DFT results

r²SCAN ΔSCF gives an O atom (neighbours Ga at 1.92 Å (which has 4 O), Ga at 1.99 Å (4 O), In at 2.10 Å (5 O), Zn at 2.32 Å (4 O); 3.8 Å from the defect) at an O vacancy (charge +2; the missing O was bonded to 2 Ga and 1 Zn; nearest metals Zn at 1.9 Å, Ga at 2.2 Å, Zn at 2.5 Å, Zn at 2.6 Å and Ga at 2.9 Å) in amorphous In-Ga-Zn-O (In:Ga:Zn = 1:1:2) (remark: not checked against measurements; a learned potential made the glass; includes a lasting rearrangement of the glass; without the cell's charged background, about 0.2 eV higher per unit of positive charge) a XPS chemical shift ΔE$_b$ of the O 1s level relative to its mean in the defect-free film of 1.07 eV.